Relaxed structures from a DFT study of interstitial Mg in Zn4SeS3 (P-43m)

They can include metastable forms and reference structures, such as a clean host or a free molecule. Learned potentials proposed many of the starting structures, and made any amorphous part.

A periodic cell (MgS36Se12Zn48), relaxed in r2SCAN:
97
Lattice="5.4591 10.9182 5.4591 5.4591 5.4591 -10.9182 -5.4591 10.9182 -5.4591" pbc="T T T"
S 2.735 16.371 -13.639
Zn 3.933 12.177 -12.34
Zn 1.35 14.98 -12.347
S 2.566 13.58 -10.966
S -2.708 13.649 -10.928
Se 0.007 16.378 -10.909
S 2.72 19.116 -10.932
Zn 4.022 9.466 -9.486
Zn 1.33 12.283 -9.501
Mg 4.075 14.946 -9.496
Zn -1.395 14.976 -9.523
Zn 1.409 17.788 -9.527
Zn 4.051 20.426 -9.532
Zn 6.829 12.299 -9.441
S 2.747 5.474 -8.184
S 0.001 8.206 -8.17
S 5.461 8.171 -8.18
S -2.727 10.918 -8.183
S 2.736 10.934 -8.178
S -0.015 13.648 -8.173
S 0.02 19.114 -8.205
S 5.449 19.112 -8.185
S 2.74 21.826 -8.192
S 5.44 24.555 -8.211
S 2.706 16.429 -8.147
S 5.509 13.624 -7.97
Zn 1.412 9.537 -6.856
Zn 6.853 9.516 -6.878
Zn -1.387 12.296 -6.852
Zn 1.395 14.981 -6.857
Zn 1.4 20.44 -6.864
Zn 4.063 23.224 -6.87
Zn 4.079 6.855 -6.841
Zn 4.057 12.291 -6.774
Zn 6.916 15.008 -6.776
Zn 4.063 17.796 -6.83
Zn 6.835 20.412 -6.844
Se 0.027 5.462 -5.461
S 2.749 8.198 -5.474
Se -5.444 10.932 -5.453
S -2.713 13.621 -5.46
Se 0.014 16.381 -5.454
S 2.714 19.113 -5.45
S 8.169 19.088 -5.456
Se 5.428 21.804 -5.46
Se 0.007 10.913 -5.449
Se 5.5 10.901 -5.439
S 8.232 13.646 -5.426
S 2.733 13.678 -5.447
Se 5.469 16.404 -5.436
Zn 1.439 6.86 -4.082
Zn -1.413 9.513 -4.073
Zn 4.097 9.499 -4.087
Zn 6.884 12.323 -4.051
Zn 1.385 12.361 -4.087
Zn -1.406 14.983 -4.09
Zn 4.073 15.002 -4.05
Zn 9.532 15 -4.052
Zn 4.039 20.42 -4.053
Zn -4.045 12.315 -4.047
Zn 1.408 17.78 -4.042
Zn 6.852 17.788 -4.028
S 0.026 8.189 -2.8
S 2.817 11.002 -2.814
S 0.002 13.678 -2.76
S 2.746 5.458 -2.726
S 5.497 13.677 -2.744
S -2.715 16.373 -2.729
S 2.743 16.392 -2.716
S 0.013 19.116 -2.716
Zn 1.548 9.699 -1.459
Zn 1.435 4.001 -1.433
Zn 4.107 6.859 -1.419
Zn -1.404 12.37 -1.437
Zn 4.114 12.36 -1.409
Zn 1.404 14.979 -1.418
Zn 6.888 14.992 -1.4
Zn -1.389 17.782 -1.399
Zn 4.081 17.782 -1.381
Zn 1.403 20.448 -1.392
Zn 0.09 8.138 -0.184
Se -0.007 5.3 -0.011
S 2.842 8.216 -0.022
Se 5.482 10.938 -0.01
Se 0.063 11.085 -0.04
S 2.766 13.672 -0.026
Se -0.008 16.361 -0.015
S 2.723 19.102 -0.004
Zn 4.103 9.546 1.411
Zn 6.888 12.318 1.389
Zn 1.455 12.385 1.422
Zn 4.098 14.965 1.374
Zn 1.367 17.781 1.365
S 2.745 10.93 2.74
S 5.471 13.626 2.706
S 2.675 16.316 2.666
Zn 4.075 12.326 4.07

A periodic cell (MgS18Se6Zn24, charge +1, atomic moments summing to 0.6 μB), relaxed in r2SCAN with forces of up to 0.11 eV/Å left:
49
Lattice="-5.4591 -5.4591 5.4591 -5.4591 5.4591 5.4591 -5.4591 0 -10.9182" pbc="T T T"
Zn -6.919 1.472 -6.843
S -8.303 -2.72 -5.493
Se -5.466 0.112 -5.455
Se -10.961 0.03 -5.4
S -8.244 2.76 -5.41
Zn -9.616 -4.014 -4.061
Zn -9.578 1.442 -4.026
Mg -6.962 -1.322 -3.932
S -10.956 -2.684 -2.702
S -2.783 0.047 -2.674
S -10.955 2.787 -2.678
S -5.505 2.761 -2.68
S -5.434 -2.71 -2.581
S -8.296 0.122 -2.607
Zn -12.525 1.293 -1.453
Zn -9.4 4.298 -1.458
Zn -9.563 -1.391 -1.353
Zn -6.866 -4.017 -1.302
Zn -4.056 -1.336 -1.292
Zn -6.881 1.456 -1.322
Zn -10.875 2.725 -0.132
S -8.22 -2.686 0.039
Se -10.969 0.004 0.04
Se -0.063 0.009 0.04
Se -5.503 0.045 0.057
S -8.222 2.799 0.056
Zn -12.358 -1.413 1.44
Zn -6.881 -1.378 1.43
Zn -4.107 1.448 1.444
Zn -9.534 -3.989 1.46
Zn -1.475 -1.337 1.463
Zn -6.896 4.119 1.504
Zn -9.496 1.36 1.577
S -13.603 0.134 2.68
S -5.516 -2.709 2.76
S -8.185 -0.018 2.816
S -2.787 0.054 2.78
S -5.522 2.743 2.78
Zn -6.903 -4.028 4.1
Zn -9.564 -1.39 4.119
Zn -4.152 -1.342 4.058
Zn -6.893 1.434 4.134
Zn -4.139 4.056 4.114
S -8.233 -2.716 5.494
Se -10.97 -0.002 5.51
S -8.216 2.755 5.537
Zn -6.9 -1.399 6.865
Zn -9.599 1.44 6.876
S -8.306 -0.049 8.159

A periodic cell (MgS36Se12Zn48, charge +1, atomic moments summing to 0.6 μB), relaxed in r2SCAN:
97
Lattice="5.4591 10.9182 5.4591 5.4591 5.4591 -10.9182 -5.4591 10.9182 -5.4591" pbc="T T T"
Zn 1.232 17.985 -14.876
S 2.68 16.504 -13.686
S 2.742 10.891 -13.624
Zn 4.096 12.263 -12.267
Zn 1.411 14.91 -12.341
Zn 4.029 23.205 -12.299
Se 0.039 16.392 -10.961
S 2.729 8.191 -10.919
Se -0.001 10.932 -10.909
S 2.772 13.654 -10.896
S 2.731 19.136 -10.913
Zn -1.397 15.019 -9.584
Zn 3.997 9.568 -9.529
Zn 1.437 12.325 -9.545
Zn 4.07 15.01 -9.501
Zn 1.403 17.792 -9.519
Zn 6.846 17.802 -9.526
Zn 4.066 20.47 -9.516
Zn 6.86 23.275 -9.431
S 0.085 13.756 -8.287
S 2.723 5.466 -8.191
S 0.014 8.212 -8.199
S 8.178 10.903 -8.192
S 2.713 10.952 -8.174
S 5.468 13.662 -8.196
S 2.75 16.424 -8.188
S 8.18 16.397 -8.194
S 5.451 19.127 -8.195
S 2.709 21.84 -8.192
S 5.385 24.571 -8.173
S 5.353 8.29 -8.112
S -2.707 10.951 -8.107
Zn -1.14 12.444 -6.958
Zn 1.394 9.531 -6.859
Zn 4.063 12.352 -6.86
Zn 1.448 15.026 -6.862
Zn 6.848 14.993 -6.867
Zn 4.063 17.819 -6.85
Zn 1.379 20.436 -6.871
Zn 6.843 20.427 -6.861
Zn 4.017 6.849 -6.828
Zn 6.856 9.556 -6.813
Zn 4.014 23.218 -6.842
Se -5.422 10.934 -5.459
S -2.707 13.587 -5.475
S 2.733 13.675 -5.462
S 8.183 13.664 -5.475
Se -0.023 16.37 -5.492
Se 5.455 16.398 -5.463
S 2.713 2.738 -5.45
S 2.72 8.209 -5.448
Se 0.009 10.932 -5.442
Se 5.449 10.957 -5.445
S 2.722 19.139 -5.448
Mg -2.524 10.747 -5.272
Zn 1.419 6.833 -4.084
Zn 4.059 9.544 -4.052
Zn 1.409 12.347 -4.054
Zn 6.855 12.345 -4.052
Zn -1.391 14.986 -4.055
Zn 4.061 15.001 -4.06
Zn 9.49 14.973 -4.059
Zn 1.401 17.754 -4.112
Zn 6.862 17.782 -4.064
Zn 4.064 20.456 -4.046
Zn -1.999 8.734 -3.268
S -0.099 19.046 -2.825
S 2.74 5.437 -2.745
S 0.118 8.13 -2.668
S 5.445 8.191 -2.738
S 2.737 10.95 -2.729
S 0.021 13.687 -2.732
S 5.454 13.671 -2.733
S 2.723 16.402 -2.743
Zn 1.229 20.351 -1.589
Zn 4.088 17.787 -1.45
Zn 1.403 4.047 -1.43
Zn 4.038 6.868 -1.424
Zn 1.415 9.567 -1.391
Zn 4.071 12.343 -1.398
Zn -1.376 12.39 -1.402
Zn 1.412 15.016 -1.388
Zn 6.842 14.985 -1.403
S 2.675 19.155 -0.112
Se 0.041 5.417 0.032
S 2.716 8.195 -0.014
Se -0.016 10.946 -0.015
Se 5.468 10.933 0.008
S 2.723 13.656 -0.009
Se 0.027 16.418 0.025
Se 5.438 16.391 -0.006
Zn 1.41 6.871 1.407
Zn 4.008 9.553 1.353
Zn 6.859 12.335 1.416
Zn 4.039 14.974 1.385
S 5.452 13.653 2.723
Zn 4.045 12.342 4.037

A periodic cell (MgS36Se12Zn48, charge +1, atomic moments summing to 0.6 μB), relaxed in r2SCAN:
97
Lattice="5.4591 10.9182 5.4591 5.4591 5.4591 -10.9182 -5.4591 10.9182 -5.4591" pbc="T T T"
Zn 3.893 12.175 -12.399
Zn 1.359 15 -12.363
S 2.649 13.606 -10.985
S 2.734 8.198 -10.928
S -2.719 13.656 -10.938
Se 0.011 16.394 -10.92
S 2.737 19.103 -10.935
Zn 4.029 9.508 -9.503
Zn 1.358 12.296 -9.517
Zn -1.392 14.975 -9.545
Mg 4.019 15.009 -9.462
Zn 1.387 17.82 -9.526
Zn 4.054 20.432 -9.535
Zn 6.925 12.241 -9.385
S 2.754 5.485 -8.192
S 0.016 8.212 -8.19
S 5.47 8.206 -8.204
S -2.72 10.935 -8.189
S 2.744 10.948 -8.19
S 0.003 13.661 -8.195
S 5.447 19.1 -8.201
S 2.74 21.834 -8.2
S 5.456 24.564 -8.214
S 5.535 13.63 -8.089
S 2.674 16.466 -8.136
Zn 4.084 6.875 -6.867
Zn 1.412 9.537 -6.865
Zn 6.867 9.508 -6.865
Zn -1.385 12.321 -6.871
Zn 1.376 14.999 -6.86
Zn 6.831 20.408 -6.859
Zn 1.417 20.459 -6.853
Zn 4.058 23.239 -6.882
Zn 4.074 12.315 -6.819
Zn 6.918 15.013 -6.799
Zn 4.054 17.814 -6.824
Se 0.016 5.479 -5.465
S -2.724 8.197 -5.465
S 2.748 8.204 -5.475
Se -5.447 10.936 -5.46
Se 0.016 10.931 -5.46
Se 5.507 10.927 -5.469
S -2.713 13.651 -5.47
S 2.749 13.696 -5.483
Se 5.471 16.408 -5.456
Se 5.45 21.831 -5.48
S 8.228 13.654 -5.444
Se 0.002 16.4 -5.448
S 2.729 19.135 -5.438
Zn 1.441 6.859 -4.085
Zn -1.413 9.544 -4.085
Zn 4.115 9.505 -4.117
Zn -4.049 12.335 -4.072
Zn 6.885 12.332 -4.055
Zn 1.406 12.382 -4.117
Zn -1.37 14.958 -4.089
Zn 4.077 15.009 -4.059
Zn 9.532 15.004 -4.056
Zn 6.872 17.789 -4.05
Zn 4.066 20.456 -4.051
Zn 1.415 17.788 -4.048
S 0.015 2.733 -2.75
S 2.844 11.023 -2.85
S 0.026 13.662 -2.75
S 2.746 5.464 -2.745
S 0.026 8.204 -2.744
S 5.463 8.219 -2.728
S -2.726 10.929 -2.74
S 5.499 13.69 -2.748
S -2.661 16.339 -2.702
S 2.748 16.397 -2.726
S 0.01 19.124 -2.728
Zn 1.583 9.738 -1.528
Zn -1.401 12.352 -1.45
Zn 1.439 4.031 -1.443
Zn 4.09 6.849 -1.432
Zn 4.124 12.372 -1.416
Zn 1.419 14.992 -1.416
Zn 6.885 15.011 -1.405
Zn -1.365 17.796 -1.385
Zn 4.08 17.8 -1.406
Zn 1.412 20.461 -1.4
Zn 0.137 8.132 -0.219
Se 0.062 10.998 -0.057
Se 0.014 5.418 -0.018
S 2.757 8.21 -0.025
Se 5.468 10.939 -0.009
S 2.753 13.654 -0.031
Se 0.003 16.362 -0.015
Zn 4.088 9.555 1.415
Zn 6.885 12.326 1.387
Zn 1.444 12.364 1.413
Zn 4.096 14.953 1.351
Zn 1.373 17.79 1.356
S 2.669 16.304 2.642
S 2.745 10.941 2.734
Zn 4.085 12.338 4.06

A periodic cell (MgS18Se6Zn24, charge -2), relaxed in r2SCAN:
49
Lattice="-5.4591 -5.4591 5.4591 -5.4591 5.4591 5.4591 -5.4591 0 -10.9182" pbc="T T T"
Zn -6.833 1.362 -6.955
S -8.37 -2.743 -5.576
S -8.216 2.664 -5.641
Se -5.703 -0.149 -5.453
Se -10.843 -5.331 -5.427
Zn -12.282 -1.402 -4.083
Zn -9.532 1.46 -4.15
Zn -7.11 -1.624 -3.939
Zn -8.652 -3.664 -3.206
S -5.133 -2.463 -2.829
S -8.258 0.102 -2.764
S -2.582 0.125 -2.792
S -11.182 2.53 -2.843
S -10.908 -2.674 -2.703
Zn -6.826 1.473 -1.532
Zn -9.657 -1.188 -1.388
Zn -3.857 -1.193 -1.427
Zn -12.563 1.348 -1.409
Zn -9.911 3.704 -1.374
Mg -6.808 -3.233 -1.324
Se -5.393 0.119 -0.074
S -8.183 2.694 -0.056
Se -11.097 0.12 0.086
S -8.29 -2.127 0.237
Zn -9.21 -4.22 0.939
Zn -12.281 -1.613 1.338
Zn -1.341 -1.293 1.304
Zn -4.02 1.512 1.343
Zn -6.848 4.178 1.25
Zn -9.48 1.397 1.391
Zn -6.733 -1.107 1.518
S -14.096 -0.726 2.369
S -10.786 -2.833 2.59
S -5.426 -2.673 2.622
S -2.744 0.048 2.613
S -5.484 2.796 2.633
S -8.154 0.151 2.817
Zn -9.513 -1.402 3.938
Zn -4.045 -1.338 3.95
Zn -6.731 -4.025 4.056
Zn -6.817 1.54 4.078
Zn -4.171 4.111 4.069
Zn -13.732 0.207 4.423
Se -10.892 0.107 5.259
S -8.152 -2.671 5.378
Se -5.465 0.02 5.387
S -8.17 2.822 5.442
Zn -9.496 1.409 6.763
S -8.277 -0.061 8.099

A periodic cell (MgS18Se6Zn24, charge -1, atomic moments summing to 0.5 μB), relaxed in r2SCAN:
49
Lattice="-5.4591 -5.4591 5.4591 -5.4591 5.4591 5.4591 -5.4591 0 -10.9182" pbc="T T T"
Zn -6.885 1.388 -7.036
Se -5.466 0.012 -5.64
S -8.222 2.613 -5.624
Se -10.838 -5.361 -5.387
S -8.261 -2.71 -5.439
Zn -6.859 -1.324 -4.233
Zn -9.54 1.411 -4.113
Zn -8.774 -3.679 -3.25
S -5.201 -2.447 -2.937
S -10.959 -2.662 -2.773
S -8.198 -0.005 -2.753
S -2.572 0.071 -2.812
S -11.11 2.548 -2.782
S -5.355 2.552 -2.83
Mg -7.034 -2.534 -1.462
Zn -3.88 -1.257 -1.475
Zn -6.836 1.434 -1.474
Zn -9.77 -1.208 -1.418
Zn -12.567 1.368 -1.424
Zn -9.696 3.751 -1.412
Se -5.441 -0.005 -0.055
S -8.177 2.646 -0.013
Se -11.128 0.108 0.06
S -8.468 -2.098 0.363
Zn -9.195 -4.191 1.018
Zn -12.227 -1.689 1.295
Zn -6.799 4.068 1.306
Zn -9.506 1.332 1.395
Zn -4.037 1.416 1.365
Zn -6.779 -1.179 1.611
S -13.942 -0.695 2.391
S -2.758 -0.042 2.65
S -5.44 -2.706 2.699
S -5.462 2.726 2.676
S -8.2 0.122 2.87
Zn -9.572 -1.457 3.974
Zn -4.062 -1.392 4.05
Zn -6.757 -4.078 4.093
Zn -6.84 1.507 4.109
Zn -4.169 4.092 4.091
Zn -13.319 0.523 4.222
Se -10.981 0.043 5.261
S -8.203 -2.736 5.397
Se -5.487 -0.001 5.425
S -8.201 2.799 5.446
Zn -9.588 1.407 6.743
Zn -6.917 -1.39 6.813
Zn -6.791 4.106 6.783
S -8.327 -0.031 8.102

A periodic cell (MgS36Se12Zn48, charge +2), relaxed in r2SCAN:
97
Lattice="5.4591 10.9182 5.4591 5.4591 5.4591 -10.9182 -5.4591 10.9182 -5.4591" pbc="T T T"
Zn 1.215 17.948 -14.82
S 2.722 10.938 -13.653
Zn 4.053 12.272 -12.288
Zn 1.382 14.968 -12.331
Zn 4.005 23.203 -12.298
Se -0.016 10.936 -10.918
S 2.758 13.68 -10.95
Se 0.025 16.418 -10.949
S 2.734 19.126 -10.923
Zn 1.44 12.324 -9.582
Zn -1.405 15.022 -9.587
Zn 3.997 9.568 -9.538
Zn 6.853 12.338 -9.51
Zn 4.067 15.009 -9.512
Zn 1.406 17.805 -9.511
Zn 6.843 17.808 -9.527
Zn 4.064 20.465 -9.516
Zn 6.832 23.251 -9.486
S 0.094 13.752 -8.29
S -0.007 8.205 -8.199
S 8.162 10.905 -8.197
S 2.706 10.96 -8.179
S 5.453 13.664 -8.196
S 2.749 16.42 -8.194
S 8.17 16.393 -8.196
S 5.454 19.132 -8.197
S 2.716 21.852 -8.2
S 5.441 24.582 -8.19
S 5.355 8.291 -8.099
S -2.742 10.934 -8.115
Zn -1.218 12.486 -7.024
Zn 1.404 9.506 -6.893
Zn 4.063 12.352 -6.855
Zn 1.454 15.035 -6.855
Zn 6.84 14.993 -6.864
Zn 4.064 17.82 -6.858
Zn 6.838 20.447 -6.87
Zn 1.391 20.453 -6.871
Zn 4.03 23.235 -6.868
Zn 3.998 6.854 -6.823
Zn 6.859 9.564 -6.801
S 2.718 2.742 -5.462
S -2.736 8.277 -5.457
Mg -2.734 10.928 -5.466
Se -0.011 10.945 -5.453
S -2.73 13.588 -5.461
S 2.725 13.672 -5.455
S 8.18 13.668 -5.469
Se -0.025 16.364 -5.489
Se 5.441 16.394 -5.469
S 2.715 19.134 -5.456
S 8.176 19.12 -5.467
S 2.704 8.219 -5.437
Se 5.445 10.959 -5.441
Zn 1.43 6.816 -4.074
Zn 4.061 15.005 -4.052
Zn 1.408 17.745 -4.119
Zn 6.843 17.777 -4.081
Zn 4.063 20.436 -4.07
Zn 4.064 9.547 -4.047
Zn 6.85 12.347 -4.049
Zn 1.432 12.372 -4.018
Zn -1.387 14.999 -4.038
Zn 9.483 14.964 -4.042
Zn -1.211 9.378 -3.91
S -2.727 10.936 -2.806
S -0.103 19.025 -2.827
S 2.745 5.436 -2.731
S 5.452 8.203 -2.733
S 2.729 10.94 -2.72
S 0.007 13.68 -2.724
S 5.447 13.671 -2.728
S 2.719 16.408 -2.732
S 8.175 16.39 -2.735
S 0.09 8.112 -2.641
Zn 1.194 20.284 -1.547
Zn 1.381 4.059 -1.426
Zn 4.055 6.875 -1.421
Zn 1.437 9.558 -1.357
Zn 4.065 12.348 -1.393
Zn -1.385 12.367 -1.398
Zn 1.412 15.011 -1.388
Zn 6.833 14.987 -1.405
Zn 4.066 17.789 -1.431
Se 0.004 0.024 -0.008
Se 0.018 5.44 0.019
S 2.727 8.185 -0.005
Se -0.012 10.943 -0.014
Se 5.463 10.933 0.004
S 2.721 13.664 -0.004
Se 0.006 16.409 0.001
Se 5.437 16.401 -0.003
Zn 4.01 9.559 1.358
Zn 6.833 12.358 1.39
Zn 4.035 14.992 1.383
S 5.443 13.667 2.719
Zn 4.016 12.364 4.009

A periodic cell (MgS36Se12Zn48, charge +2), relaxed in r2SCAN:
97
Lattice="5.4591 10.9182 5.4591 5.4591 5.4591 -10.9182 -5.4591 10.9182 -5.4591" pbc="T T T"
Zn 1.395 17.779 -14.953
S 2.723 16.375 -13.651
S -0.004 13.655 -13.649
Zn 4.057 12.329 -12.309
Zn 1.399 14.982 -12.32
Zn 4.04 17.78 -12.332
Zn 3.971 23.169 -12.242
Se 0.029 10.945 -10.952
Se 5.424 5.485 -10.889
S 2.727 8.199 -10.918
Se 5.446 10.921 -10.918
S 2.723 13.654 -10.924
Se 0 16.379 -10.93
Se 5.441 16.383 -10.931
S 2.724 19.117 -10.933
Zn 1.406 17.77 -9.556
Zn 4.056 20.437 -9.554
Zn 4.058 9.526 -9.515
Zn 1.423 12.32 -9.521
Zn 6.821 12.311 -9.512
Zn -1.386 15.009 -9.511
Zn 4.048 14.977 -9.535
Zn 6.82 17.783 -9.539
Zn 6.856 23.227 -9.481
S 2.734 5.459 -8.179
S 0.048 8.151 -8.152
S 5.453 8.195 -8.192
S -2.72 10.914 -8.177
S 2.725 10.918 -8.192
S 0.002 13.646 -8.21
S 5.443 13.659 -8.194
S 2.718 16.382 -8.198
S 8.151 16.412 -8.169
S 5.456 19.136 -8.202
S 2.747 21.871 -8.226
Zn 1.383 20.466 -7.043
Zn 4.068 6.868 -6.859
Zn 6.843 9.517 -6.869
Zn 4.045 12.322 -6.875
Zn 1.402 14.966 -6.879
Zn 6.822 14.978 -6.861
Zn 4.136 17.712 -6.946
Zn 6.878 20.436 -6.874
Zn 4.065 23.254 -6.872
Zn 1.437 9.521 -6.842
Zn -1.333 12.398 -6.791
Zn 9.505 17.797 -6.85
S 2.753 2.762 -5.476
S 2.734 8.181 -5.456
Se -0.008 10.897 -5.466
Se 5.445 10.922 -5.475
S -2.753 13.645 -5.456
S 2.721 13.651 -5.469
S 8.173 13.675 -5.463
Se -0.033 16.353 -5.491
S 2.742 19.102 -5.46
Se 0.017 5.458 -5.44
S -2.693 8.15 -5.41
Se 5.459 16.389 -5.441
Zn 4.046 9.528 -4.088
Zn 1.368 12.329 -4.089
Zn 6.836 12.323 -4.098
Zn -1.421 14.965 -4.058
Zn 4.061 14.96 -4.083
Zn 6.897 17.768 -4.059
Mg 1.366 20.468 -4.092
Zn 1.408 6.867 -4.05
Zn -1.385 9.522 -4.023
Zn 9.501 14.974 -4.041
Zn 1.415 17.563 -4.044
Zn 4.277 20.423 -4.048
S 5.44 8.176 -2.764
S 2.701 10.919 -2.757
S -0.018 2.764 -2.704
S -2.722 5.461 -2.725
S 2.728 5.464 -2.729
S 0.001 8.182 -2.724
S -0.012 13.651 -2.736
S 5.47 13.659 -2.743
S 2.771 16.34 -2.686
S -0.001 19.1 -2.714
Zn 3.929 12.434 -1.528
Zn 1.406 4.092 -1.384
Zn 4.04 6.868 -1.417
Zn 1.369 9.529 -1.413
Zn 1.374 14.961 -1.397
Zn 6.854 15.001 -1.404
Zn 4.088 17.767 -1.371
Zn 1.409 20.42 -1.18
Se 5.407 10.978 -0.051
S 2.693 8.177 -0.018
S 2.715 13.66 0.012
Se 0.016 16.388 0.001
Zn 3.874 9.548 1.383
Zn 6.845 12.5 1.388
Zn 4.053 15.002 1.397
S 2.719 5.462 2.718

A periodic cell (MgS18Se6Zn24), relaxed in r2SCAN:
49
Lattice="-5.4591 -5.4591 5.4591 -5.4591 5.4591 5.4591 -5.4591 0 -10.9182" pbc="T T T"
S -8.12 0.008 -8.229
Zn -9.436 -1.567 -6.939
Zn -6.885 1.342 -6.786
Se -10.865 -0.089 -5.496
Se -5.465 -0.059 -5.411
S -8.161 2.684 -5.392
S -8.268 -2.688 -5.121
Zn -12.228 -1.561 -4.142
Zn -9.507 1.306 -4.057
Zn -6.817 -1.39 -3.9
Zn -9.546 -4.065 -3.773
S -10.696 2.878 -2.863
S -2.714 -0.044 -2.735
S -5.426 2.66 -2.654
S -10.964 -2.766 -2.608
S -8.204 -0.004 -2.641
Zn -12.934 2.477 -2.436
Zn -4.028 -1.419 -1.387
Zn -6.791 -4.089 -1.3
Zn -9.559 -1.4 -1.346
Zn -6.863 1.375 -1.331
Zn -9.453 4.056 -1.328
Mg -13.342 0.572 -0.654
Se -16.153 0.076 -0.128
S -8.224 -2.762 -0.002
Se -10.972 0.013 0.02
Se -5.451 -0.049 0.012
S -8.179 2.702 0.055
Zn -9.51 -4.1 1.415
Zn -6.937 -1.389 1.376
Zn -9.552 1.39 1.435
Zn -4.039 1.366 1.382
Zn -6.818 4.063 1.389
Zn -12.208 -1.47 1.491
S -5.575 -2.703 2.686
S -8.251 -0.041 2.738
S -5.57 2.559 2.684
S -13.557 -0.03 2.803
S -10.892 2.699 2.801
Zn -6.852 -4.079 3.988
Zn -4.13 3.696 3.99
Zn -9.528 -1.412 4.126
Zn -6.904 1.279 4.092
S -8.17 -2.825 5.41
S -8.096 2.763 5.417
Se -10.814 0.041 5.569
Zn -6.693 4.201 6.687
Zn -9.341 1.505 7.079
S -8.271 -0.434 8.104

A periodic cell (MgS18Se6Zn24), relaxed in r2SCAN:
49
Lattice="-5.4591 -5.4591 5.4591 -5.4591 5.4591 5.4591 -5.4591 0 -10.9182" pbc="T T T"
S -8.09 -0.011 -8.187
Zn -9.495 -1.327 -6.862
Zn -6.782 1.382 -6.851
S -8.181 -2.702 -5.498
Se -5.389 -0.005 -5.431
S -8.065 2.647 -5.346
Zn -9.497 -4.043 -4.12
Zn -6.841 -1.42 -4.084
Zn -9.545 1.341 -4.099
Zn -12.255 4.082 -4.079
Zn -12.243 -1.302 -4.03
S -10.898 -2.742 -2.771
S -8.181 -0.039 -2.794
S -10.899 2.73 -2.791
S -13.637 0.041 -2.716
S -2.759 0.366 -2.615
Zn -3.937 -1.455 -1.5
Zn -9.501 -1.399 -1.465
Zn -6.887 -4.064 -1.384
Zn -6.82 1.312 -1.448
Zn -12.306 1.472 -1.439
Zn -9.538 4.056 -1.448
Zn -14.694 -1.449 -1.257
S -8.33 2.534 -0.228
Se -11.028 -0.099 -0.098
S -8.175 -2.676 -0.047
Se -5.387 -0.037 -0.041
Zn -9.662 1.207 1.308
Zn -9.531 -3.907 1.363
Zn -6.825 -1.385 1.367
Zn -3.955 1.332 1.36
Zn -12.314 -1.394 1.483
Zn -7.991 3.033 2.007
Mg -6.065 4.806 2.373
S -5.406 -2.683 2.718
S -8.221 -0.077 2.695
S -13.674 0.023 2.716
S -10.96 2.666 2.692
S -10.928 -2.696 2.779
S -5.086 2.663 2.862
Zn -6.971 1.595 3.884
Zn -9.515 -1.408 4.113
Zn -6.854 -3.776 4.161
Se -5.52 0.064 5.364
Se -10.93 0.014 5.49
S -8.161 2.771 5.536
S -8.173 -2.617 5.575
Zn -9.477 1.452 6.819
Se -10.888 0.005 10.804

A periodic cell (MgS18Se6Zn24), relaxed in r2SCAN with forces of up to 0.11 eV/Å left:
49
Lattice="-5.4591 -5.4591 5.4591 -5.4591 5.4591 5.4591 -5.4591 0 -10.9182" pbc="T T T"
Mg -5.861 -0.423 -8.494
S -8.144 0.349 -8.105
Zn -9.329 -1.524 -7.036
Zn -6.894 1.716 -6.739
Se -10.912 -5.392 -5.457
Se -10.797 -0.065 -5.535
Se -5.436 0.034 -5.549
S -8.11 -2.644 -5.344
S -8.203 2.87 -5.332
Zn -9.449 -3.95 -4.13
Zn -12.26 -1.372 -4.111
Zn -9.461 1.353 -4.099
Zn -6.788 -1.322 -4.012
S -10.863 -2.687 -2.734
S -5.444 -2.714 -2.743
S -8.131 0.034 -2.702
S -2.758 0.032 -2.742
S -10.64 2.723 -2.633
Zn -12.44 1.554 -1.509
Zn -6.861 -3.985 -1.395
Zn -14.971 -1.375 -1.369
Zn -4.042 -1.397 -1.416
Zn -9.511 -1.32 -1.388
Zn -6.783 1.398 -1.378
Zn -9.27 3.993 -1.238
Se -10.975 0.083 -0.064
S -8.195 -2.675 -0.022
Se -5.378 0.015 0.033
S -8.073 2.665 0.121
Zn -9.497 -4.017 1.362
Zn -6.843 -1.383 1.376
Zn -12.268 -1.286 1.441
Zn -9.544 1.37 1.401
Zn -4.042 1.549 1.384
Zn -6.837 4.095 1.481
S -5.537 -2.772 2.684
S -10.909 -2.713 2.703
S -8.183 -0.017 2.686
S -13.669 0.054 2.761
S -5.455 2.773 2.772
Zn -9.504 -1.379 4.019
Zn -6.789 1.315 4.022
Zn -6.905 -4.03 4.06
S -8.237 2.59 5.265
S -8.176 -2.661 5.422
Se -10.988 -0.047 5.397
Zn -9.605 1.307 6.798
Zn -7.837 3.075 7.511
S -8.191 -0.073 8.146

A periodic cell (MgS18Se6Zn24, charge +1, atomic moments summing to 0.6 μB), relaxed in r2SCAN with forces of up to 0.11 eV/Å left:
49
Lattice="-5.4591 -5.4591 5.4591 -5.4591 5.4591 5.4591 -5.4591 0 -10.9182" pbc="T T T"
S -8.164 0.047 -8.198
Zn -9.463 -1.325 -6.864
Zn -6.835 1.421 -6.866
S -8.179 -2.7 -5.472
Se -5.44 0.03 -5.456
S -8.201 2.723 -5.496
Zn -9.553 -4.028 -4.137
Zn -12.263 -1.427 -4.081
Zn -6.879 -1.344 -4.072
Zn -9.538 1.429 -4.09
S -8.203 0.048 -2.768
S -2.65 0.062 -2.838
S -10.944 2.749 -2.765
S -10.884 -2.727 -2.74
S -5.49 -2.659 -2.675
S -13.538 -0.074 -2.664
Zn -9.524 -1.322 -1.465
Zn -3.964 -1.158 -1.502
Zn -12.281 1.439 -1.379
Zn -6.878 1.402 -1.43
Zn -9.559 4.064 -1.424
S -8.169 -2.752 -0.142
Se -10.89 0.029 0.014
Se -5.487 0.021 0.002
S -8.195 2.763 -0.046
Mg -5.648 -2.528 0.179
Zn -12.316 -1.429 1.327
Zn -9.522 -3.992 1.407
Zn -1.406 -1.344 1.396
Zn -4.054 1.399 1.401
Zn -9.54 1.504 1.384
Zn -6.844 4.031 1.353
Zn -7.645 -1.913 2.12
S -13.731 -0.07 2.596
S -10.95 -2.691 2.731
S -5.33 -2.749 2.695
S -5.447 2.761 2.703
S -8.262 0.198 2.786
Zn -12.418 1.25 3.836
Zn -6.904 -3.97 4.022
Zn -9.521 -1.357 4.047
Zn -6.846 1.492 4.066
Zn -4.076 4.067 4.067
Se -5.505 -5.424 5.398
Se -5.476 0.028 5.425
S -8.216 -2.69 5.478
Se -10.927 0.085 5.455
S -8.256 2.799 5.462
Zn -9.315 1.265 6.964
